DFT results

According to rSCAN, ordered W₀.₅Mo₀.₅O₃ (P4cc, #103) ((001) in-plane biaxial strain of -0.8%) has a calculated band gap of 1.21 eV.

At the rSCAN level, LiCoO2 (P63mc) shows a calculated band gap of 1.83 eV.